1. amorphous InGaZnO₄ generated with a cooling rate of 3 K/ps, O atom (bonded to 1 In and 2 Ga; to 2 In and 2 Ga without the defect; 1.80 Å from the defect) at interstitial H (charge -1; as a hydroxyl; nearest metals Ga at 2.4 Å, Ga at 2.4 Å, In at 2.6 Å, In at 2.7 Å and In at 2.9 Å): r²SCAN (remark: such values missed their lab check; a learned potential made the glass; metals trap two of the electrons, and in HSE06 such forms are almost never as stable as charge +1) quadrupole coupling C_Q of ¹⁷O 3.30 MHz, field-gradient asymmetry η 0.66
2. amorphous mixed oxide of indium, gallium and zinc in the atomic proportions 3:1:2, O atom (bonded to 2 In and 2 Zn; 2.75 Å from the defect) at an O vacancy holding two H (charge +2; as one H on metal and a hydroxyl; the missing O was bonded to 4 In; nearest metals In at 2.0 Å, In at 2.2 Å, In at 2.3 Å, In at 2.5 Å and Ga at 3.5 Å): r²SCAN (remark: such values missed their lab check; a learned potential made the glass; includes a lasting rearrangement of the glass) quadrupole coupling C_Q of ¹⁷O -1.85 MHz, field-gradient asymmetry η 0.51